Computed values

| Compound | Symmetry | System | Functional | Result |
|---|---|---|---|---|
| FeCoNi6 | P4/mmm | - | PBEsol+DMFT | largest lasting moment of a d shell in the paramagnet 2.532 μB; largest instantaneous moment of a d shell 2.760 μB |
| TiAu2 | I4/mmm, tetragonal | biaxial ε_∥ = -1.5%, (110) plane | PBEsol+DMFT | largest lasting moment of a d shell in the paramagnet 0.374 μB; largest instantaneous moment of a d shell 1.676 μB; mass enhancement of the quasiparticles 1.415 |
| Ti2NbWC3 | Cm, monoclinic | - | PBEsol+DMFT | largest lasting moment of a d shell in the paramagnet 0.051 μB; largest instantaneous moment of a d shell 1.677 μB; mass enhancement of the quasiparticles 1.055 |
| TiFe4Zn | F-43m, cubic | biaxial ε_∥ = +0.8%, (110) plane | PBEsol+DMFT | largest lasting moment of a d shell in the paramagnet 0.958 μB; largest instantaneous moment of a d shell 1.974 μB; mass enhancement of the quasiparticles 2.354 |
| ScTaMoIr | F-43m, cubic | - | PBEsol+DMFT | largest lasting moment of a d shell in the paramagnet 0.217 μB; largest instantaneous moment of a d shell 1.702 μB; mass enhancement of the quasiparticles 1.097 |
| Fe5Ga2Si | I4/mmm | +1.5% biaxial strain in the (001) plane, other dimensions held | PBEsol+DMFT | largest lasting moment of a d shell in the paramagnet 2.166 μB; largest instantaneous moment of a d shell 2.495 μB |
| V (vanadium) | Pm-3n, cubic | - | PBEsol+DMFT | largest lasting moment of a d shell in the paramagnet 0.325 μB; largest instantaneous moment of a d shell 1.952 μB; mass enhancement of the quasiparticles 1.341 |
| Cu3Au-type Ni3Sn | - | +1% (001) biaxial strain, out-of-plane dimension fixed | PBEsol+DMFT | largest lasting moment of a d shell in the paramagnet 0.103 μB; largest instantaneous moment of a d shell 0.993 μB; mass enhancement of the quasiparticles 1.645 |
| LaMoAl4 | Pmma, orthorhombic | - | PBEsol+DMFT | largest lasting moment of a d shell in the paramagnet 0.184 μB; largest instantaneous moment of a d shell 1.718 μB; mass enhancement of the quasiparticles 1.074 |
| IrCoAl2 | P4/mmm | - | PBEsol+DMFT | largest lasting moment of a d shell in the paramagnet 0.222 μB; largest instantaneous moment of a d shell 1.338 μB; mass enhancement of the quasiparticles 1.447 |
| Ti2IrPtNi2Al2 | P-4m2, tetragonal | - | PBEsol+DMFT | largest lasting moment of a d shell in the paramagnet 0.185 μB; largest instantaneous moment of a d shell 1.563 μB; mass enhancement of the quasiparticles 1.308 |
| MnAu2Ag6 | P-1, triclinic | - | PBEsol+DMFT | largest lasting moment of a d shell in the paramagnet 3.833 μB; largest instantaneous moment of a d shell 3.908 μB |
| Ni2SSe2 | R-3m, rhombohedral | at p = 3 GPa | PBEsol+DMFT | largest lasting moment of a d shell in the paramagnet 0.153 μB; largest instantaneous moment of a d shell 1.088 μB; mass enhancement of the quasiparticles 1.299 |
| HfRh4In2Si | P4/mmm | -2% biaxial strain in the (001) plane | PBEsol+DMFT | largest lasting moment of a d shell in the paramagnet 0.022 μB; largest instantaneous moment of a d shell 1.179 μB; mass enhancement of the quasiparticles 1.069 |
| Sr2CoZnO2Se2 | P3m1 | - | PBEsol+DMFT | largest lasting moment of a d shell in the paramagnet 2.825 μB; largest instantaneous moment of a d shell 2.860 μB |
| Fe3Co3Pt2 | Fmmm | -2.25% biaxial strain in the (010) plane | PBEsol+DMFT | largest lasting moment of a d shell in the paramagnet 2.191 μB; largest instantaneous moment of a d shell 2.587 μB |
| Cr2FeGaN | P4/mmm, tetragonal | - | PBEsol+DMFT | largest lasting moment of a d shell in the paramagnet 1.052 μB; largest instantaneous moment of a d shell 2.136 μB; mass enhancement of the quasiparticles 2.462 |
| Ti3Co3RhAl | C2221 | - | PBEsol+DMFT | largest lasting moment of a d shell in the paramagnet 0.517 μB; largest instantaneous moment of a d shell 1.595 μB; mass enhancement of the quasiparticles 1.665 |
| HfTi3MoS10 | P3m1, trigonal | - | PBEsol+DMFT | largest lasting moment of a d shell in the paramagnet 0.188 μB; largest instantaneous moment of a d shell 1.833 μB; mass enhancement of the quasiparticles 1.159 |
| InCoGaF6 | C2, monoclinic | - | PBEsol+DMFT | largest lasting moment of a d shell in the paramagnet 2.946 μB; largest instantaneous moment of a d shell 2.955 μB |
| HfFe6Ge4Si2 | P6/mmm | - | PBEsol+DMFT | largest lasting moment of a d shell in the paramagnet 0.904 μB; largest instantaneous moment of a d shell 1.884 μB; mass enhancement of the quasiparticles 2.189 |
| Ru4Cu | I4/m | - | PBEsol+DMFT | largest lasting moment of a d shell in the paramagnet 0.195 μB; largest instantaneous moment of a d shell 1.603 μB; mass enhancement of the quasiparticles 1.264 |
| NbRuCoGa | F-43m, cubic | using the NbRuCoAl cell parameters | PBEsol+DMFT | largest lasting moment of a d shell in the paramagnet 0.662 μB; largest instantaneous moment of a d shell 1.669 μB; mass enhancement of the quasiparticles 1.908 |
| YRh2GaSn | P4/nmm, tetragonal | - | PBEsol+DMFT | largest lasting moment of a d shell in the paramagnet 0.047 μB; largest instantaneous moment of a d shell 1.163 μB; mass enhancement of the quasiparticles 1.047 |
| Co2Ni2Cu3 | Imm2, orthorhombic | at p = 16 GPa | PBEsol+DMFT | largest lasting moment of a d shell in the paramagnet 1.039 μB; largest instantaneous moment of a d shell 1.623 μB; mass enhancement of the quasiparticles 2.464 |
| CaPdO3 | P63/mmc, hexagonal | - | PBEsol+DMFT | largest lasting moment of a d shell in the paramagnet 0.000 μB; largest instantaneous moment of a d shell 1.105 μB |
| Mo3Ge | P63/mmc, hexagonal | - | PBEsol+DMFT | largest lasting moment of a d shell in the paramagnet 0.070 μB; largest instantaneous moment of a d shell 1.730 μB; mass enhancement of the quasiparticles 1.117 |
| NbS | P4/nmm | - | PBEsol+DMFT | largest lasting moment of a d shell in the paramagnet 0.118 μB; largest instantaneous moment of a d shell 1.668 μB; mass enhancement of the quasiparticles 1.124 |
| Y2CoWO6 | R-3, rhombohedral | - | PBEsol+DMFT | largest lasting moment of a d shell in the paramagnet 1.851 μB; largest instantaneous moment of a d shell 1.923 μB |
| CrPt4RhP | P4/mmm | - | PBEsol+DMFT | largest lasting moment of a d shell in the paramagnet 3.240 μB; largest instantaneous moment of a d shell 3.554 μB |
| CoNiInSb | Pmma, orthorhombic | +3% (100) biaxial strain, out-of-plane dimension fixed | PBEsol+DMFT | largest lasting moment of a d shell in the paramagnet 0.605 μB; largest instantaneous moment of a d shell 1.487 μB; mass enhancement of the quasiparticles 2.010 |
| CrPt4 | I4/m, tetragonal | using the CrRh4 cell parameters | PBEsol+DMFT | largest lasting moment of a d shell in the paramagnet 1.715 μB; largest instantaneous moment of a d shell 2.660 μB; mass enhancement of the quasiparticles 1.795 |